Simulation summary

- beta-gallium sesquioxide, N_O-Cl_O associate, ground-state configuration in each charge state: DFT-HSE06 (remark: the supercell may bias an open shell's anisotropy; not checked against measurements) slope of the formation energy with tensile biaxial strain in the (001) plane (charge +1, Fermi level at the valence band top) -175 meV/%, slope of the formation energy with tensile strain under uniaxial stress along [100] (charge +1, Fermi level at the valence band top) -25 meV/%
- cubic red copper oxide (Cu₂O) (space group Pn3̄m), Hᵢ, ground-state configuration in each charge state: DFT-r2SCAN (remark: the supercell may bias an open shell's anisotropy; not checked against measurements) slope of the formation energy with tensile biaxial strain in the (001) plane (charge 0, minimum over orientations) -19 meV/%, slope of the formation energy with tensile biaxial strain in the (001) plane (charge 0, maximum over orientations) 27 meV/%, slope of the formation energy with tensile strain under uniaxial stress along [110] (charge 0, minimum over orientations) -4 meV/%, slope of the formation energy with tensile strain under uniaxial stress along [110] (charge 0, maximum over orientations) 6 meV/%
- bixbyite diindium trioxide, Ru_In, ground-state configuration in each charge state: DFT-HSE06 (remark: the supercell may bias an open shell's anisotropy; not checked against measurements) slope of the formation energy with tensile biaxial strain in the (001) plane (charge +1, Fermi level at the valence band top, minimum over orientations) 49 meV/%, slope of the formation energy with tensile biaxial strain in the (001) plane (charge +1, Fermi level at the valence band top, maximum over orientations) 79 meV/%, slope of the formation energy with tensile strain under uniaxial stress along [110] (charge +1, Fermi level at the valence band top, minimum over orientations) 15 meV/%, slope of the formation energy with tensile strain under uniaxial stress along [110] (charge +1, Fermi level at the valence band top, maximum over orientations) 37 meV/%
- alpha-Al2O3 (space group R-3c), Y on Al's site, in its lowest form at each charge: HSEsol (remark: the supercell may bias an open shell's anisotropy; not checked against measurements) slope of the formation energy with tensile biaxial strain in the (001) plane (charge +1, Fermi level at the valence band top) -326 meV/%, slope of the formation energy with tensile strain under uniaxial stress along [100] (charge +1, Fermi level at the valence band top, minimum over orientations) -143 meV/%, slope of the formation energy with tensile strain under uniaxial stress along [100] (charge +1, Fermi level at the valence band top, maximum over orientations) -90 meV/%
- β-trisilicon tetranitride, Pt_Si, ground-state configuration in each charge state: DD-r2SCAN (remark: the supercell may bias an open shell's anisotropy; not checked against measurements) slope of the formation energy with tensile biaxial strain in the (001) plane (charge -1, Fermi level at the valence band top) -172 meV/%, slope of the formation energy with tensile strain under uniaxial stress along [100] (charge -1, Fermi level at the valence band top, minimum over orientations) -221 meV/%, slope of the formation energy with tensile strain under uniaxial stress along [100] (charge -1, Fermi level at the valence band top, maximum over orientations) 48 meV/%
- α-quartz silicon(IV) oxide (space group P3₂21), Oᵢ-P_Si associate, ground-state configuration in each charge state: DD-r2SCAN (remark: the supercell may bias an open shell's anisotropy; not checked against measurements) slope of the formation energy with tensile biaxial strain in the (001) plane (charge 0) -11 meV/%, slope of the formation energy with tensile strain under uniaxial stress along [100] (charge 0, minimum over orientations) -6 meV/%, slope of the formation energy with tensile strain under uniaxial stress along [100] (charge 0, maximum over orientations) -2 meV/%
- monoclinic zirconium(IV) oxide (space group P2₁/c), Vac_Zr-Vac_O associate, ground-state configuration in each charge state: DFT-HSE06 (remark: the supercell may bias an open shell's anisotropy; not checked against measurements) slope of the formation energy with tensile biaxial strain in the (001) plane (charge -3, Fermi level at the valence band top) -176 meV/%, slope of the formation energy with tensile strain under uniaxial stress along [100] (charge -3, Fermi level at the valence band top) -144 meV/%
- monoclinic HfO2 (space group P21/c), Tc on Hf's site, in its lowest form at each charge: DFT-HSE06 (remark: the supercell may bias an open shell's anisotropy; not checked against measurements) slope of the formation energy with tensile biaxial strain in the (001) plane (charge -1, Fermi level at the valence band top) 6 meV/%, slope of the formation energy with tensile strain under uniaxial stress along [100] (charge -1, Fermi level at the valence band top) -53 meV/%
- HfZrO4 (space group Pc), W on Hf's site next to a vacancy of Zr, an ordered alloy, in its lowest form at each charge: DFT-HSE06 (remark: the supercell may bias an open shell's anisotropy; not checked against measurements) slope of the formation energy with tensile biaxial strain in the (001) plane (charge -4, Fermi level at the valence band top) -67 meV/%, slope of the formation energy with tensile strain under uniaxial stress along [100] (charge -4, Fermi level at the valence band top) 64 meV/%
- anatase titanium(IV) oxide, Vac_Ti, ground-state configuration in each charge state: DFT-HSE06 (remark: not checked against measurements) slope of the formation energy with tensile biaxial strain in the (001) plane (charge -4, Fermi level at the valence band top) -394 meV/%, slope of the formation energy with tensile strain under uniaxial stress along [100] (charge -4, Fermi level at the valence band top) -157 meV/%
- magnesium monoxide (MgO), C_O, ground-state configuration in each charge state: DD-r2SCAN (remark: the supercell may bias an open shell's anisotropy; not checked against measurements) slope of the formation energy with tensile biaxial strain in the (001) plane (charge -1, Fermi level at the valence band top) -152 meV/%, slope of the formation energy with tensile strain under uniaxial stress along [110] (charge -1, Fermi level at the valence band top, minimum over orientations) -94 meV/%, slope of the formation energy with tensile strain under uniaxial stress along [110] (charge -1, Fermi level at the valence band top, maximum over orientations) -49 meV/%
- rutile tin(IV) oxide (space group P4₂/mnm), Al_Sn, ground-state configuration in each charge state: HSEsol (remark: the supercell may bias an open shell's anisotropy; not checked against measurements) slope of the formation energy with tensile biaxial strain in the (001) plane (charge 0) 82 meV/%, slope of the formation energy with tensile strain under uniaxial stress along [100] (charge 0) 16 meV/%
- HfSiO4 (space group I41/amd), B on Si's site next to a vacancy of O, in its lowest form at each charge: DFT-r2SCAN (remark: the supercell may bias an open shell's anisotropy; not checked against measurements) slope of the formation energy with tensile biaxial strain in the (001) plane (charge 0) 65 meV/%, slope of the formation energy with tensile strain under uniaxial stress along [100] (charge 0, minimum over orientations) 18 meV/%, slope of the formation energy with tensile strain under uniaxial stress along [100] (charge 0, maximum over orientations) 44 meV/%
- argutite (germanium(IV) oxide), Hᵢ-N_O associate, ground-state configuration in each charge state: DFT-r2SCAN (remark: the supercell may bias an open shell's anisotropy; not checked against measurements) slope of the formation energy with tensile biaxial strain in the (001) plane (charge +1, Fermi level at the valence band top) -98 meV/%, slope of the formation energy with tensile strain under uniaxial stress along [100] (charge +1, Fermi level at the valence band top, minimum over orientations) -67 meV/%, slope of the formation energy with tensile strain under uniaxial stress along [100] (charge +1, Fermi level at the valence band top, maximum over orientations) 15 meV/%
- hexagonal La2O3 (space group P-3m1), Al on La's site next to a vacancy of O, in its lowest form at each charge: DFT-HSE06 (remark: the supercell may bias an open shell's anisotropy; not checked against measurements) slope of the formation energy with tensile biaxial strain in the (001) plane (charge +1, Fermi level at the valence band top) 199 meV/%, slope of the formation energy with tensile strain under uniaxial stress along [100] (charge +1, Fermi level at the valence band top, minimum over orientations) -17 meV/%, slope of the formation energy with tensile strain under uniaxial stress along [100] (charge +1, Fermi level at the valence band top, maximum over orientations) 59 meV/%
- InGaZnO4 (space group P2/m), N on O's site next to N on O's site, with its cations ordered, in its lowest form at each charge: DD-r2SCAN (remark: the spin is unsure; the supercell may bias an open shell's anisotropy; not checked against measurements) slope of the formation energy with tensile biaxial strain in the (001) plane (charge +2, Fermi level at the valence band top) 14 meV/%, slope of the formation energy with tensile strain under uniaxial stress along [100] (charge +2, Fermi level at the valence band top) -18 meV/%